Calculated properties

Formula; Symmetry; System; Method; Remark; Electron mean free path at 300 K [nm]
fluorite-type AuGa2; -; -; PBEsol; -; 11.38
Mo; Im-3m; -; PBEsol; -; 12.71
TiNbMo2; Fm-3m; -; PBEsol; -; 5.254
TiAgGa2; P-6m2; -; PBEsol; doubtful; 5.851
YAl2Si2; P-3m1; -; r2SCAN; doubtful; 11.86
AuAlGa; F-43m; 1:1 superlattice; PBEsol; -; 14.20
fluorite-type PtGa2; Fm-3m; -; PBEsol; -; 7.756
body-centered cubic V; -; pressure: 8 GPa; r2SCAN; -; 1.510
3R-CaSi2; R-3m; -2.4% uniaxial strain along [11-20]; PBEsol; -; 13.88
cubic TiC; -; pressure: 3 GPa; PBEsol; -; 23.35
AlB2-type TaB2; P6/mmm; -; PBEsol; -; 6.610
Pt7Cu; Fm-3m; -; PBEsol; -; 7.339
AlB2-type LuB2; P6/mmm; -; PBEsol; -; 11.73
LaIn3; Pm-3m; -; r2SCAN; -; 7.721
Ca3SnN; Pm-3m; -; r2SCAN; -; 4.570
rock salt SnAs; -; pressure: 4.5 GPa; PBEsol; -; 16.32